At the DFT (r2SCAN) level, LiTaTeO₆ (space group R3, no. 146) shows a Debye velocity vD of 4.34 km/s, a maximum sound velocity over all directions of 7.43 km/s, a slowest speed of sound in any crystal direction of 3.37 km/s, an acoustic impedance Z (polycrystal) of 42.5 MRayl and a κ_min (Cahill, 300 K) of 1.30 W/m-K.
At the r2SCAN+rVV10 level, KSn4Se8 (space group R-3m) shows a bulk modulus K of 20 GPa.
As measured, HgTe (F-43m) has a density of 8.17 g/cm³ and a cohesive energy of 295 kJ/mol, or 1.53 eV per atom (heats of formation). According to r2SCAN+rVV10, wurtzite mercuric telluride has a ρ of 7.84 g/cm3, an energy above the lowest-energy combination of other phases of 8 meV atom⁻¹, a cohesive energy Ec of 1.78 eV per atom and a total density of states (TDOS) at EF of 0.00 per eV per atom.
At the PBEsol with the coupling to phonons level, Y2SCl2 (space group R-3m) shows a Sommerfeld constant γ of 6.13 mJ/(mol K²).